Compound	Case	Method	Remark	Result
contact between the (111) face of face-centered cubic copper and the (0001) face of VSi2 in the C40 structure	layers bottom-up, 3:1 surface cells, max. strain 1.7%, close-packed directions parallel	PBEsol + Landauer transport	the same calculation in r2SCAN missed its lab check on sharp joins of pure metals; an idealized interface; its magnetic state is unsure	RA product 3.02 fΩ m²; mean probability of electron backscattering into the lower Cu for incidence from that side 80.6 %; mean backscattering probability for electrons from the upper VSi2 50.4 %; ballistic Landauer conductance per unit area 0.2171 ×10¹⁵ S/m²
the Σ19 (116)[1-10] symmetric tilt grain boundary in CsCl-type RuAl	-	PBEsol + Landauer transport	the same calculation in r2SCAN missed its lab check on pure metals' clean boundaries; its magnetic state is unsure	RA product 0.585 fΩ m²; mean electron reflectivity 43.1 %; ballistic Landauer conductance per unit area 0.7378 ×10¹⁵ S/m²
(77-5)/(-1 -1 11) asymmetric tilt interface between two fcc Rh grains in the Σ3 misorientation about [1-10]	-	LAK + Landauer transport	the same calculation in r2SCAN missed its lab check	RA product 0.333 fΩ m²; ⟨R⟩ for electrons impinging from the (77-5) grain 41.8 %; ⟨R⟩ for electrons impinging from the (-1 -1 11) grain 45.4 %; ballistic Landauer conductance per unit area 1.311 ×10¹⁵ S/m²
W2N (fcc metal with ordered N in half of its octahedral holes)(001) / fcc Rh(111) junction	stack given from the bottom upwards, 5:15 matched surface cells, coherency strain up to 1.5%, azimuthal misorientation 4° between successive crystals' close-packed rows	PBEsol + Landauer transport	the same calculation in r2SCAN missed its lab check on sharp joins of pure metals; an idealized interface; may not be converged	RA product 2.11 fΩ m²; average reflection probability for electrons incident from the lower W2N 55.2 %; 1 − T̄ for electrons incident from the upper Rh (T̄ = mean transmission probability) 85.1 %; ballistic Landauer conductance per unit area 0.3329 ×10¹⁵ S/m²
bcc Mo(110)–fcc Cu(111) heterointerface (interfacial O, Γ = 45.2 atoms/nm²)	stack given from the bottom upwards, 11:14 matched surface cells, coherency strain up to 1.7%, azimuthal misorientation 4° between successive crystals' close-packed rows	r2SCAN + Landauer transport	this method missed its lab check on sharp joins of pure metals; an idealized interface; a lower structure may exist	RA product 26.1 fΩ m²; mean probability of electron backscattering into the lower Mo for incidence from that side 96.8 %; 1 − T̄ for electrons incident from the upper Cu (T̄ = mean transmission probability) 96.7 %; ballistic Landauer conductance per unit area 0.03702 ×10¹⁵ S/m²
Σ51 (772)[1-10] symmetric tilt grain boundary in bcc W	-	PBEsol + spin-orbit coupling + Landauer transport	the same calculation in r2SCAN missed its lab check	RA product 1.82 fΩ m²; mean electron reflectivity 58.2 %; ballistic Landauer conductance per unit area 0.3204 ×10¹⁵ S/m²
hcp Ru bicrystal interface, asymmetric 80° grain boundary, plane pair (-8 5 3 1)/(1 3 -4 -11)	-	r2SCAN + Landauer transport	this method missed its lab check	RA product 0.628 fΩ m²; ⟨R⟩ for electrons impinging from the (-8 5 3 1) grain 46.0 %; ⟨R⟩ for electrons impinging from the (1 3 -4 -11) grain 54.7 %; ballistic Landauer conductance per unit area 0.8011 ×10¹⁵ S/m²
the Σ5 (001) twist grain boundary in C11b MoSi2	-	LAK + Landauer transport	the same calculation in r2SCAN missed its lab check on pure metals' clean boundaries; sensitive to the cell, as the crystal has few channels	RA product 57.2 fΩ m²; mean electron reflectivity 85.5 %; ballistic Landauer conductance per unit area 0.01495 ×10¹⁵ S/m²